| Formula | Symmetry | Functional | Remark | Energy of mixing from AgGaSTe and AgAlSTe in the I212121 structure [meV/atom] |
|---|---|---|---|---|
| Ag₂AlGaS₂Te₂ | C2, monoclinic | DFT (LDA) | doubtful: it includes the strain energy of another functional's geometry | 0.384 |